DFT results

At the HSE level, titanite-type CaGe2O5 (space group C2/c, monoclinic) shows a computed electronic band gap of 4.7 eV.
According to HSE, orthorhombic ordered ZnGeAs0.5P1.5 (space group Fmm2, orthorhombic) has a computed electronic band gap of 0.7 eV.